Simulation summary

formula, symmetry, system, functional, remark, result
cubic lanthanum aluminate, #221, +2.25% [001]/[110] shear strain, PBE, -, strain energy 2.611 meV per atom; shearing stress 3.394 GPa
Ga2PN, P-4m2, at 2 GPa, PET-MAD-S 1.6 (machine-learned potential), without LO-TO splitting, highest-frequency Γ mode without LO–TO splitting 523 cm^-1